Computed values

We ran DFT-PBEsol on ScAl2Ge2 (space group P-3m1) and found that its mean energy of a set of vacancies is 0.38 eV. When Th2C (space group Fd-3m, #227) is calculated with DFT-r2SCAN (remark: the magnetic order is undecided), the magnetic moment is 0.19 μB per atom. We ran a hydrogen-like model (on r2SCAN+rVV10's band mass) on interstitial Al in MgAl2Se4 (space group R-3m) (remark: a hydrogen-like estimate) and found that its defect's donor level by DD-RSH-CAM, below the conduction-band bottom is 0.04 eV. We ran DFT-r2SCAN on cristobalite-type BAsO4 and found that its density is 3.63 g/cm³ and its cohesive energy is 5.23 eV/atom. Measurements on it find a density of 3.64 g/cm³ (tetragonal, 298 K). We ran r2SCAN+rVV10 on wurtz-stannite AgCd2GaS4 and found that its flatness of the equilibrium shape is 1, its share of the equilibrium shape on its main form of face is 43 %, its mean surface energy of the equilibrium shape is 0.56 J/m² and its formation energy of a 5 nm particle is -0.596 eV per atom. We ran HSEsol on Ag16ScGa8Al7Se32 (space group I-4) and found that its volume is 24.3 Å³ per atom. When K2PtAs2 (space group Cmcm, #63) is calculated with r2SCANh, the volume is 28.2 Å³ per atom. When Ra3Ga2O6 (space group I4/mmm) is calculated with DFT-r2SCAN, the volume is 16.5 Å³ per atom.